C in an interstitial position (Cᵢ) in alpha-Al₂O₃ (in its lowest form at each charge) was studied in r2SCAN meta-GGA (remark: a doubtful state; the supercell may bias an open shell's anisotropy; not checked against measurements), where its slope of the formation energy with tensile biaxial strain in the (001) plane (charge -1, Fermi level at the valence band top) equals -485 meV/%, its slope of the formation energy with tensile strain under uniaxial stress along [100] (charge -1, Fermi level at the valence band top, minimum over orientations) equals -209 meV/% and its slope of the formation energy with tensile strain under uniaxial stress along [100] (charge -1, Fermi level at the valence band top, maximum over orientations) equals -116 meV/%.

Within r2SCAN with HSE06 band edges, a Bi atom occupying a C lattice site (Bi_C) in Si₂CN₄ (space group Aea2) (remark: spin-orbit coupling matters here, and is left out; the carriers may be the host's own; a charge may not be stable; the host's gap may be too narrow; this method missed its lab check) is found to have a transition level above valence band (-1/-2) of 4.63 eV and a transition level below conduction band (-1/-2) of 1.14 eV.

Ni5 cluster adsorbed on clean RuO₂(110) (unreacted with the surface) was studied in DFT (PBEsol) (remark: the same calculation in r2SCAN+rVV10 missed its lab check; the slab's magnetism may be an artefact), where its energy of the heaped or upright form less the flat-lying form equals -0.64 eV.

substitutional Ru on Si sites at the (114)[1-10] symmetric tilt grain boundary of C11b-MoSi₂ (substituting for Si 0.2 Å from the boundary plane, one solute atom per 0.81 nm²) was studied in r2SCAN meta-GGA (remark: not checked against measurements; may not be fully relaxed), where its segregation energy from a substitutional site in bulk MoSi2 (negative if bound) equals -4.06 eV.

A Ga atom (bonded to 5 O; 3.38 Å from the defect) at an O vacancy holding one H (charge -1; as H on metal; the missing O was bonded to 3 Ga; nearest metals Ga at 1.4 Å, Ga at 1.5 Å, Ga at 2.6 Å, Ga at 2.8 Å and Ga at 3.4 Å) in amorphous Ga₂O₃ was studied in r2SCAN meta-GGA (remark: such values missed their lab check; a learned potential made the glass; the structure isn't a minimum in HSE06; metals trap two of the electrons), where its quadrupole coupling C_Q of ⁷¹Ga equals -11.0 MHz and its field-gradient asymmetry η equals 0.84.

Within r2SCAN ΔSCF, S on Ge's site next to Sn on Ge's site in diamond-cubic Ge (space group Fd-3m) (at the measured lattice, charge +2, atom: Sn with 3 Ge at 2.59 Å and 1 S at 2.65 Å, part of the defect) (remark: such values missed their lab check, which had only other elements; one k-point can split like atoms by about 0.3 eV; less sure, as charge may have moved towards the hole) is found to have a core-level Sn 3d binding-energy shift (relative to Sn on Ge's site at charge 0) of 1.02 eV and a final-state (screening) part of the Sn 3d shift (relative to Sn on Ge's site at charge 0) of 0.00 eV.

O_N in the vicinity of the SiO₂/Si₃N₄ heterointerface (2.4 Å into the amorphous Si3N4 from interface 2, at a site bonded to 3 Si) was studied in HISS (remark: one site in one model; shallow levels aren't counted), where its stable charge across the gap of amorphous Si3N4 equals 1 e.

Within B3LYP-D4/C-PCM, the first transition state in the aqueous cleavage of the Si-O bond of Si(OSiH3)(OH)2-OH (a cluster model of SiO2) by HO2⁻ (keeping its O-O bond) (3 further explicit waters, etchant at 1 mol/L, associative path; at this point: Si-O forms) is found to have a Si-O distance (bond to the leaving group) of 1.653 Å, a magnitude of the imaginary frequency of 126 cm-1, a Si-O distance (forming bond) of 2.269 Å and an angle between the forming bond and the bond to the leaving group of 83 degrees.

Within LAK on r2SCAN geometries, 3C-SiC (F-43m) with Cd on 3.12% of the C sites (1.5×10²¹ cm⁻³) (periodic array of neutral dopants, at the undoped r2SCAN lattice, no spin-orbit coupling) (remark: not checked against measurements; its carriers are neither clearly free nor bound) is found to have a mean energy of the minority-spin Cd p level in the conduction band (above the valence band edge) of 2.86 eV, a bottom of the minority-spin Cd p level in the conduction band (above the valence band edge) of 2.70 eV, a top of the minority-spin Cd p level in the conduction band (above the valence band edge) of 3.10 eV, a filling of the minority-spin Cd p level in the conduction band of 0.0 % and a share on Cd of the minority-spin Cd p level in the conduction band of 28 %.

Within r2SCAN meta-GGA, an O atom (bonded to 2 In and 1 Ga; 3.48 Å from the defect) at interstitial H (charge -1; as H on metal; nearest metals Ga at 1.8 Å, In at 1.9 Å, In at 3.0 Å, In at 3.6 Å and In at 3.7 Å) in amorphous In-Ga-O with In:Ga = 1:1 (remark: such values missed their lab check; a learned potential made the glass; usually not the lowest form at this charge; includes a lasting rearrangement of the glass; the sign means little, as η is near 1) is found to have a quadrupole coupling C_Q of ¹⁷O of -4.32 MHz and a field-gradient asymmetry η of 0.94.

the reaction cyclo[CH2CH2CH2CHCH]* → cyclo[CH2CH2CHCHCH]* + H* on Hf/N-terminated HfN(100) was studied in harmonic transition-state theory on rev-vdW-DF2 (remark: this method missed its lab check on barriers), where its log10 of the forward rate constant in s⁻¹ (200 °C) equals 5.7, its log10 of the forward rate constant in s⁻¹ (300 °C) equals 7.0, its log10 of the forward rate constant in s⁻¹ (400 °C) equals 7.9, its log10 of the backward rate constant in s⁻¹ (300 °C, per site at unit coverages) equals 4.0 and its log10 of the reaction probability per collision from the gas (300 °C) equals -0.9.

initially bare cubic TaN(100), after replacing 5.2 N per nm² by 2 O each (0.77 nm² cell) was studied in r2SCAN+rVV10 (remark: a rebuilt layer, which a real surface needn't reach; from a provisional projection; the slab may be too thin; the starting surface has a lower form), where its mean O-Ta ICOHP (added O bonded to 2 Ta) equals -6.86 eV and its mean O-Ta bond order ICOBI (added O bonded to 2 Ta) equals 0.88.